{"compound": "ordered In0.8Al0.2As0.6Sb0.4", "space_group": "R3m, rhombohedral", "system": "Sb-site Se (Se_{Sb}) (next to 4 In), 1 in 8", "method": "hybrid DFT (HSE06)", "density of states within about 0.4 eV of the Fermi level [states/eV per atom]": 0.109}
{"compound": "K2TeBr4I2", "space_group": "C2/m, monoclinic", "system": "neutral I vacancy (V_{I}), 36-atom cell, from the pure elements", "method": "hybrid DFT (HSE06)", "remark": "doubtful: it includes the strain energy of another functional's geometry", "formation energy [eV]": 1.0}
{"compound": "TaMo3", "space_group": "Fm-3m, cubic", "system": "(110) surface, 11.2 Å film", "method": "DFT (r2SCAN)", "work function [eV]": 4.5}
{"compound": "Ba2Zn4InGe3", "space_group": "P-4m2, tetragonal", "method": "DFT (r2SCAN)", "density of states within about 0.4 eV of the Fermi level [states/eV per atom]": 0.265}
{"compound": "Zr4In2N", "space_group": "I41/amd", "system": "(001) surface, 13.8 Å film", "method": "DFT (LDA)", "remark": "doubtful: it includes the strain energy of another functional's geometry", "surface energy [J/m2]": 1.3}
{"compound": "BaPtAl6", "space_group": "P4/mmm, tetragonal", "system": "neutral Al vacancy (V_{Al}) (5-fold site), 32-atom cell", "method": "DFT-PBEsol", "density of states within about 0.4 eV of the Fermi level [states/eV per atom]": 0.354}
{"compound": "YMn2GeSi", "system": "thin (100)-oriented layer, about 8 Å thick", "method": "AM05", "net magnetic moment [μB/atom]": 0.8}
{"compound": "Mg2LaInSi", "space_group": "I4mm", "system": "(100) surface, 4.4 Å film", "method": "DFT-PBEsol", "surface energy [J/m2]": 1.0}
{"compound": "HfSeH2", "space_group": "R3m, rhombohedral", "system": "neutral H vacancy (V_{H}) (site 2 of 2), 32-atom cell", "method": "DFT-PBEsol", "computed gap between filled and empty levels [eV]": 0.000}
{"compound": "ordered Rh2Al0.5Ga1.5Ge", "space_group": "Cm, monoclinic", "method": "DFT (r2SCAN)", "density [g/cm³]": 8.522, "mean distance to the nearest neighbour [Å]": 2.507, "lattice constant a [Å]": 12.66, "lattice constant b [Å]": 4.133, "lattice constant c [Å]": 7.160, "β of the conventional cell [°]": 124.4}
{"compound": "ordered PbS0.2Se0.6Te0.2", "space_group": "I4mm, tetragonal", "system": "(100) surface, 8.7 Å film", "method": "hybrid DFT (HSE06)", "electron affinity [eV]": 3.4}
{"compound": "NaAg3ZrSe3S", "space_group": "R3m, rhombohedral", "method": "hybrid DFT (HSE06)", "formation energy [eV/atom]": -0.9}